Calculated properties

- V5Al4 (#139), (110) in-plane biaxial strain of -0.5%: DFT (PBEsol) electronic DOS in a window of about ±0.2 eV centered on the Fermi energy 0.586 states/eV per atom, strain energy per atom 0.641 meV/atom, half-trace of the in-plane stress tensor (compression negative) -1.402 GPa
- VFeCoGe (P4mm): TM electronic DOS in a window of about ±0.2 eV centered on the Fermi energy 0.557 states/eV per atom, average Fermi velocity 1.906 10⁵ m/s, spin polarization P close to the Fermi level 81.73 %, maximum local spin moment 0.977 μ_B
- ordered Al0.5Ga0.5 (#63), lattice fixed to that of AlSb: DFT-LDA (remark: doubtful) electronic DOS in a window of about ±0.2 eV centered on the Fermi energy 0.661 states/eV per atom, average Fermi velocity 8.166 10⁵ m/s
- Re3Ir (Pm-3m), +1% biaxial strain in the (001) plane: DFT (PBEsol) electronic DOS in a window of about ±0.2 eV centered on the Fermi energy 0.754 states/eV per atom, average Fermi velocity 5.423 10⁵ m/s, strain energy per atom 5.189 meV/atom, half-trace of the in-plane stress tensor (compression negative) 5.699 GPa
- MoRuCo (#11): DFT (PBEsol) electronic DOS in a window of about ±0.2 eV centered on the Fermi energy 1.104 states/eV per atom, Voigt–Reuss–Hill shear modulus 136.2 GPa, isotropic Young's modulus in the Voigt–Reuss–Hill (VRH) scheme 354.8 GPa, Poisson's ratio (Hill) 0.302, isotropic aggregate VP 6.607 km s⁻¹, transverse sound velocity vt of the polycrystalline aggregate 3.518 km s⁻¹
- CoPt4Ni3 (#139), P = 4.5 GPa: TPSS electronic DOS in a window of about ±0.2 eV centered on the Fermi energy 1.210 states/eV per atom, spin polarization P close to the Fermi level -58.75 %, maximum local spin moment 1.918 μ_B
- TiVCSi (#164), ε = -2.4% along [0001], all other strain components zero: HSE06 hybrid DFT electronic DOS in a window of about ±0.2 eV centered on the Fermi energy 0.301 states/eV per atom, strain energy per atom 9.045 meV/atom, uniaxial tensile stress (negative in compression) -10.22 GPa
- Zr3SSe3Te2 (#156), (0001) in-plane biaxial strain of -2.4%: DFT-LDA electronic DOS in a window of about ±0.2 eV centered on the Fermi energy 0.269 states/eV per atom
- SnCdS2 (#164), lattice fixed to that of SnHgS2: MVS electronic DOS in a window of about ±0.2 eV centered on the Fermi energy 0.203 states/eV per atom, average Fermi velocity 4.655 10⁵ m/s
- Ni2Cu7 (#71): r2SCAN meta-GGA electronic DOS in a window of about ±0.2 eV centered on the Fermi energy 0.666 states/eV per atom, Voigt–Reuss–Hill shear modulus 63.77 GPa, isotropic Young's modulus in the Voigt–Reuss–Hill (VRH) scheme 170.8 GPa, Poisson's ratio (Hill) 0.340, isotropic aggregate VP 5.316 km s⁻¹, transverse sound velocity vt of the polycrystalline aggregate 2.620 km s⁻¹
- W4IrPt3 (#42): DFT-LDA electronic DOS in a window of about ±0.2 eV centered on the Fermi energy 0.583 states/eV per atom
- La3Pt2N3P2 (I4/mmm), on the lattice of La3Ni2N3P2: DFT (PBEsol) electronic DOS in a window of about ±0.2 eV centered on the Fermi energy 0.347 states/eV per atom
- Sc5FeTe4 (#87), P = 0.5 GPa: r2SCAN meta-GGA electronic DOS in a window of about ±0.2 eV centered on the Fermi energy 0.491 states/eV per atom, spin polarization P close to the Fermi level 74.42 %, maximum local spin moment 0.427 μ_B
- TiNb3CN3 (#156), -3.6% [11-20] uniaxial strain: vdW-DF3-opt2 electronic DOS in a window of about ±0.2 eV centered on the Fermi energy 0.400 states/eV per atom
- Ir8Ni (I4/mmm), +2% biaxial strain in the (110) plane: OFR2 electronic DOS in a window of about ±0.2 eV centered on the Fermi energy 1.171 states/eV per atom
- niobium(IV) sulfide (#166), (0001)-plane biaxial strain: +2.4%, cell clamped out of plane: rev-vdW-DF2 electronic DOS in a window of about ±0.2 eV centered on the Fermi energy 0.710 states/eV per atom, average Fermi velocity 3.920 10⁵ m/s
- NbSn (I4/mmm), +1.6% uniaxial strain along [001]: OFR2 electronic DOS in a window of about ±0.2 eV centered on the Fermi energy 0.747 states/eV per atom, average Fermi velocity 3.485 10⁵ m/s
- Ca4RhAl3 (#25): r2SCAN meta-GGA electronic DOS in a window of about ±0.2 eV centered on the Fermi energy 0.573 states/eV per atom
- VRuCo2 (#123): DFT (PBEsol) electronic DOS in a window of about ±0.2 eV centered on the Fermi energy 0.983 states/eV per atom, average Fermi velocity 3.320 10⁵ m/s, Voigt–Reuss–Hill shear modulus 152.2 GPa, isotropic Young's modulus in the Voigt–Reuss–Hill (VRH) scheme 387.7 GPa, elastic stiffness c11 405.4 GPa, elastic stiffness c12 245.9 GPa
- TiTaFeCo (#216), (001) in-plane biaxial strain of -1%: DFT-LDA electronic DOS in a window of about ±0.2 eV centered on the Fermi energy 1.190 states/eV per atom, average Fermi velocity 2.819 10⁵ m/s, spin polarization P close to the Fermi level 3.98 %, maximum local spin moment 0.630 μ_B
- La4Ag2PbGa (#166), ε = +3.6% along [11-20], all other strain components zero: DFT (PBEsol) electronic DOS in a window of about ±0.2 eV centered on the Fermi energy 0.983 states/eV per atom, strain energy per atom 7.839 meV/atom, uniaxial tensile stress (negative in compression) 2.495 GPa
- V2CrN (#194): HSE06 hybrid DFT (remark: doubtful: a missing or small moment may come from starting with too little spin, or none) electronic DOS in a window of about ±0.2 eV centered on the Fermi energy 0.666 states/eV per atom
- LuCu5 (F-43m), on the lattice of UCu5: r2SCAN meta-GGA electronic DOS in a window of about ±0.2 eV centered on the Fermi energy 0.551 states/eV per atom
- PuGa2 (#191), (11-20) in-plane biaxial strain of +2.25%: mTASK electronic DOS in a window of about ±0.2 eV centered on the Fermi energy 0.919 states/eV per atom, average Fermi velocity 2.367 10⁵ m/s, spin polarization P close to the Fermi level 62.64 %, maximum local spin moment 5.650 μ_B
- dimanganese boride (#140): r2SCAN+rVV10 electronic DOS in a window of about ±0.2 eV centered on the Fermi energy 0.797 states/eV per atom
- Ga5N3As2 (#139): DFT (PBEsol) electronic DOS in a window of about ±0.2 eV centered on the Fermi energy 0.297 states/eV per atom
- MgCu2Ga (#119): rVV10 electronic DOS in a window of about ±0.2 eV centered on the Fermi energy 0.313 states/eV per atom, average Fermi velocity 8.544 10⁵ m/s
- Zr3ReAl3Si2 (#189), +1% [0001] uniaxial strain: HSE06 hybrid DFT electronic DOS in a window of about ±0.2 eV centered on the Fermi energy 0.438 states/eV per atom, strain energy per atom 0.935 meV/atom, uniaxial tensile stress (negative in compression) 1.990 GPa
- TaMoRuIr5 (Pmm2): HSE06 hybrid DFT electronic DOS in a window of about ±0.2 eV centered on the Fermi energy 0.276 states/eV per atom
- Ta2W3 (R-3m), -4.5% uniaxial strain along [0001]: AM05 electronic DOS in a window of about ±0.2 eV centered on the Fermi energy 0.505 states/eV per atom, strain energy per atom 35.59 meV/atom, uniaxial tensile stress (negative in compression) -16.81 GPa
- ZrRuMnAl (F-43m): DFT-LDA electronic DOS in a window of about ±0.2 eV centered on the Fermi energy 1.090 states/eV per atom, average Fermi velocity 1.879 10⁵ m/s, spin polarization P close to the Fermi level -82.92 %, maximum local spin moment 1.701 μ_B
- Cr6GaGe (#200): SCAN electronic DOS in a window of about ±0.2 eV centered on the Fermi energy 0.750 states/eV per atom